An O atom (of a hydroxyl; neighbours Zn at 1.96 Å (which has 3 O), In at 2.12 Å (6 O); H at 0.984 Å; 0.98 Å from the defect) at interstitial H (charge -1; as a hydroxyl; nearest metals Zn at 2.3 Å, Zn at 2.3 Å, Zn at 2.6 Å, Zn at 2.7 Å and In at 2.8 Å) in amorphous 1:3:6 indium-gallium-zinc oxide was studied in HSE06 ΔSCF on r2SCAN geometries (remark: a learned potential made the glass; metals trap two of the electrons, and in HSE06 such forms are almost never as stable as charge +1; without the cell's charged background, about 0.2 eV higher per unit of positive charge), where its core-level O 1s binding-energy shift (relative to its element's mean in the defect-free film) equals 0.32 eV.

An O atom (in C6H5CoO; bonded to C) of the adsorbed product of the step CoCp(CO)2 → Co(C5H5)(CO)* + CO* on clean Cu(111) (1.14 nm⁻² coverage) was studied in RPBE ΔSCF on r2SCAN+rVV10 geometries (remark: not checked against measurements; not fully relaxed in its magnetic state; the product may have lower forms), where its core-level O 1s binding-energy shift (relative to O bonded to C in gaseous CoCp(CO)2, after adding the adsorbate-free surface's work function) equals -2.72 eV.

The C–Sr complex (C_O–Sr_Zr) in monoclinic ZrO2 [P2_1/c, #14] (charge +2, on the O site with 3 Zr at 2.05 to 2.16 Å, atom: O with 1 C at 1.31 Å, 2 Zr at 2.16 to 2.35 Å and 1 Sr at 2.40 Å, 1.3 Å from the defect) was studied in r2SCAN ΔSCF (remark: such values missed their lab check), where its core-level O 1s binding-energy shift (relative to the same site in the perfect crystal) equals 3.25 eV, its core-level O 1s binding-energy shift (relative to the mean over O's sites in the perfect crystal) equals 3.02 eV, its initial-state part of the O 1s shift (relative to the same site in the perfect crystal) equals 2.66 eV and its final-state (screening) part of the O 1s shift (relative to the same site in the perfect crystal) equals 0.59 eV.

Within HSE06 ΔSCF on r2SCAN geometries, an O atom (neighbours In at 2.11 Å (which has 5 O), In at 2.16 Å (5 O), In at 2.18 Å (6 O), In at 2.49 Å (6 O); 3.35 Å from the defect) at an O vacancy with one H 2.8 Å away (charge -1; as H on metal; the missing O was bonded to 2 In and 1 Zn; the metals nearest to the vacant site are In at 1.8 Å, Zn at 1.9 Å, In at 2.5 Å, Zn at 2.7 Å and In at 3.6 Å) in a-InZnO (In:Zn = 5:1) (remark: not checked against measurements; a learned potential made the glass; it may ionize in a larger cell; metals trap two of the electrons, and in HSE06 such forms are almost never as stable as charge +1; without the cell's charged background, about 0.2 eV higher per unit of positive charge) is found to have a core-level O 1s binding-energy shift (relative to its element's mean in the defect-free film) of -0.19 eV.

An O atom (bonded to 2 Si at 1.60 to 1.62 Å with an angle of 163°; 3.5 Å from the defect's centre; 2.6 Å into the amorphous SiO2 from the Si0.75Ge0.25/SiO2 interface at the channel's lower face) at a Si dangling bond (backed by two Ge and one Si) with P in place of the Si (charge 0; 0.5 Å into the Si0.75Ge0.25 from the Si0.75Ge0.25/SiO2 interface at the channel's lower face) in a stack of HfO2/SiO2/Si0.75Ge0.25(001) (channel strained to Si) was studied in PBEsol ΔSCF on HSE06 geometries (remark: atoms' shifts narrowly missed their lab check; one small model of the interface; the alloy is an ordered stand-in), where its core-level O 1s binding-energy shift (relative to the same atom without the defect) equals -0.13 eV, its initial-state part of the O 1s shift (relative to the same atom without the defect) equals -0.12 eV and its final-state (screening) part of the O 1s shift (relative to the same atom without the defect) equals -0.01 eV.

Within r2SCAN ΔSCF, the Be–F complex (Be_Ga–F_O) in β-Ga2O3 (charge 0, on the Ga site with 4 O at 1.84 to 1.87 Å and the O site with 3 Ga at 1.84 to 1.94 Å, atom: O with 1 Be at 1.61 Å and 3 Ga at 2.03 to 2.07 Å, 1.6 Å from the defect) (remark: such values missed their lab check) is found to have a core-level O 1s binding-energy shift (relative to the same site in the perfect crystal) of -0.33 eV, a core-level O 1s binding-energy shift (relative to the mean over O's sites in the perfect crystal) of -0.22 eV, an initial-state part of the O 1s shift (relative to the same site in the perfect crystal) of -0.50 eV and a final-state (screening) part of the O 1s shift (relative to the same site in the perfect crystal) of 0.17 eV.

Within r2SCAN ΔSCF on r2SCAN+rVV10 geometries, an O atom (bonded to C, and to Hf of the surface; one of 2 alike) of intact adsorbed Mo(CO)6 on F-terminated monoclinic HfO2(001) (7.6 bridging F/nm²) (0.95 nm⁻² coverage) (remark: not checked against measurements; one of several forms of this termination; the surface is metastable, as it has a lower form) is found to have a core-level O 1s binding-energy shift (relative to O bonded to C in gaseous hexacarbonylmolybdenum) of 0.12 eV, an initial-state part of the O 1s shift (relative to O bonded to C in gaseous hexacarbonylmolybdenum) of 1.14 eV and a final-state (screening) part of the O 1s shift (relative to O bonded to C in gaseous hexacarbonylmolybdenum) of -1.02 eV.

Within r2SCAN ΔSCF, an O atom (neighbours Ga at 1.87 Å (which has 4 O), In at 2.19 Å (5 O), In at 2.26 Å (3 O), In at 2.29 Å (6 O); 2.47 Å from the defect) at an O vacancy with one H 2.7 Å away (charge -1; as H on metal; the missing O was bonded to 2 In and 1 Ga; the metals nearest to the vacant site are In at 1.5 Å, Ga at 1.7 Å, In at 2.9 Å, Zn at 3.2 Å and In at 3.3 Å) in amorphous 3:1:1 indium-gallium-zinc oxide (remark: not checked against measurements; a learned potential made the glass; metals trap two of the electrons, and in HSE06 such forms are almost never as stable as charge +1; includes a lasting rearrangement of the glass; without the cell's charged background, about 0.2 eV higher per unit of positive charge) is found to have a core-level O 1s binding-energy shift (relative to its element's mean in the defect-free film) of 0.58 eV.

An O atom (bonded to 3 Al at 1.77 to 1.94 Å; 2.4 Å from the defect's centre; 4.5 Å into the amorphous Al2O3 from the interface) at an O vacancy (charge +2; 3.3 Å into the amorphous Al2O3 from the interface) in a stack of amorphous Al2O3 film on amorphous In3GaZn2O8 was studied in HSE06 ΔSCF (remark: atoms' shifts narrowly missed their lab check; one small model of the interface; includes a wider rearrangement of the stack), where its core-level O 1s binding-energy shift (relative to the same atom without the defect) equals 1.22 eV.

Within HSE06 ΔSCF on r2SCAN geometries, an O atom (neighbours Ga at 1.92 Å (which has 4 O), Zn at 1.94 Å (4 O), Zn at 2.00 Å (4 O), Zn at 2.16 Å (4 O)) in a-GaZnO (Ga:Zn = 2:1) (quenched structure 4, no defects) (remark: not checked against measurements; a learned potential made the glass) is found to have a core-level O 1s binding-energy shift (relative to its element's mean in the defect-free film) of 0.18 eV.

Within HSE06 ΔSCF, an O atom (bonded to 1 H at 0.99 Å and 2 Al at 1.86 to 1.87 Å; bonded to the added H; 1.3 Å into the amorphous Al2O3 from the interface at the N face (000-1) of GaN) at interstitial H (charge +1; 2.1 Å into the amorphous Al2O3 from the interface at the N face (000-1) of GaN) in a stack of Al2O3/GaN(0001) (remark: atoms' shifts narrowly missed their lab check; one small model of the interface; the glass has partly ordered; includes a wider rearrangement of the stack) is found to have a core-level O 1s binding-energy shift (relative to the mean line inside the amorphous Al2O3 without the defect) of 2.00 eV.

Within LAK ΔSCF on r2SCAN geometries, an O atom (neighbours Ga at 1.84 Å (which has 4 O), Zn at 1.90 Å (4 O), Zn at 1.92 Å (5 O)) in a-GaZnO (Ga:Zn = 1:1) (quenched structure 4, no defects) (remark: not checked against measurements; a learned potential made the glass) is found to have a core-level O 1s binding-energy shift (relative to its element's mean in the defect-free film) of -0.02 eV.